Calculated properties

Compound & Symmetry & Case & Method & Result \\
\hline
monoclinic CoCuTe3 & C2/m & biaxially strained by +1% in the (001) plane & rev-vdW-DF2 & computed energy band gap 0.0 eV \\
La2ScLuO6 & P4/mmm & - & PBE & lowest optical-branch frequency at the BZ center (negative for an imaginary mode) -206.8 cm⁻¹ \\